Computed values

When the reaction SiH2(NEt2)2 → C8H21N2Si* + H* (by C-H scission; SiH2(NEt2)2 = bis(diethylamino)silane) at a full inhibitor layer of butanethiol (bound by BuSH → C4H9S* + ½ H2; 6.1 per nm²), less one molecule per cell, on bare copper(111) (surface cell area 1.48 nm², p = 10 Pa) is calculated with transition-state theory on optB88-vdW//r2SCAN+rVV10 (remark: not checked against measurements; an unconfirmed saddle; with estimated vibrations), the Arrhenius activation energy at 250 °C, relative to the adsorbed state is 2.38 eV, the log10 of the first-order rate constant for reaction of the adsorbed species, in s⁻¹, at 250 °C is -10.6, the log10(k_−1/s⁻¹) for the reverse step at 250 °C is 8.5 and the log10 of the reaction probability per impingement at T = 250 °C is -21.5. We ran transition-state theory on rev-vdW-DF2//r2SCAN+rVV10 on MoCl5 adsorbed on a full inhibitor layer of pinacolborane (bound by HBpin + H* → BC6H12O2* + H2; 2.7 per nm²), less one molecule per cell, on non-crystalline Al2O3 with 7.2 surface OH groups per square nanometer (cell footprint 1.11 nm²) (remark: not checked against measurements; one patch of a glass that a learned potential made; the slab has a lower form; with estimated vibrations) and found that its kB T² d ln k_des/dT for molecular desorption at 400 °C is 1.02 eV, its log10 of the molecular desorption rate constant in s⁻¹ at 250 °C is 9.1, its log10 of the molecular desorption rate constant in s⁻¹ at 400 °C is 11.4 and its log10 of the molecular desorption rate constant in s⁻¹ at 550 °C is 12.8. When the reaction O-H* + HfCp(OMe)3 → O-Hf(OMe)3* + CpH (HfCp(OMe)3 = (cyclopentadienyl)trimethoxohafnium) at a full inhibitor layer of acetic acid (bound by AcOH + OH* → C2H3O2* + H2O; 6.7 per nm²), less one molecule per cell, on amorphous HfO2 with 6.7 OH per nm² (1.19 nm² cell) is calculated with optB88-vdW//r2SCAN+rVV10 (remark: not checked against measurements; a surface atom is drawn up, over an unknown barrier; one patch of a glass that a learned potential made), the E(adsorbed products) − E(separated reactants) is -0.83 eV and the energy of the separated products relative to the separated reactants is -0.58 eV. When the reaction Zr(NMe2)4 → C8H23N4Zr* + H* (by C-H scission; Zr(NMe2)4 = tetrakis(dimethylamido)zirconium) at a full inhibitor layer of aniline (bound by aniline → C6H6N* + ½ H2; 2.7 per nm²) on bare tungsten(110) (cell footprint 1.48 nm²) is calculated with r2SCAN+rVV10 (remark: an unconfirmed saddle), the Bader charge of the reacting W atom at the transition state is 0.32 e, the Bader charge of the reacting C atom at the transition state is 0.51 e and the Bader charge of the reacting H atom at the transition state is -0.27 e. We ran transition-state theory on optB88-vdW//r2SCAN+rVV10 on the reaction HfCp(OMe)3 → C8H13HfO3* + H* (by C-H scission; HfCp(OMe)3 = (cyclopentadienyl)trimethoxohafnium) on clean (001) surface of C54-type TiSi2 (surface cell area 1.57 nm², p = 10 Pa) (remark: r2SCAN+rVV10 missed its lab check on sticking probabilities; assumes that the H is carried off; other bonds change too; the slab has a lower form) and found that its log₁₀ of the net reaction rate per surface site (s⁻¹) at 150 °C, side reactions ignored is 3.3, its log₁₀ of the net reaction rate per surface site (s⁻¹) at 250 °C, side reactions ignored is 4.1, its log₁₀ of the net reaction rate per surface site (s⁻¹) at 350 °C, side reactions ignored is 4.1 and its log₁₀ of the net reaction rate per surface site (s⁻¹) at 450 °C, side reactions ignored is 4.0. We ran transition-state theory on rev-vdW-DF2//r2SCAN+rVV10 on tricarbonyl(trimethylenemethane)ruthenium adsorbed on a full inhibitor layer of phenol (bound by phenol → C6H5O* + H*; 1.7 per nm²), less one molecule per cell, on amorphous Si3N4, surface groups: 4.3 NH2/nm² + 4.3 NH/nm² (cell footprint 1.16 nm²) (remark: not checked against measurements; one patch of a glass that a learned potential made; the slab has a lower form; with estimated vibrations) and found that its kB T² d ln k_des/dT for molecular desorption at 250 °C is 0.54 eV, its log10 of the molecular desorption rate constant in s⁻¹ at 150 °C is 11.1 and its log10 of the molecular desorption rate constant in s⁻¹ at 250 °C is 12.4. When MoO2Cl2 adsorbed on a full inhibitor layer of butanethiol (bound by BuSH + OH* → C4H9S* + H2O; 5.7 per nm²), less one molecule per cell, on wurtzite-type CoO(0001) surface with a bridging OH coverage of 5.7 nm⁻² (model of the native oxide of Co) (cell footprint 1.40 nm²) is calculated with r2SCAN+rVV10 (remark: not checked against measurements; it binds more strongly between the inhibitors), the molecular adsorption energy (negative if bound) is -0.51 eV. We ran r2SCAN+rVV10 on H2 adsorbed on Si(100)-(2×1), with one H on each dimer atom, carrying the product of Si-H* + Ru(dmpd)2 → Si-Ru(dmpd)* + Hdmpd (with further changes of bonds) (cell footprint 1.18 nm²) (remark: includes a rearrangement of the surface; the precursor's own reaction is doubtful) and found that its shortest distance from the molecule's H to the surface's Ru is 1.81 Å and its greatest lengthening of any hydrogen–hydrogen bond in the molecule upon adsorption is 13 %.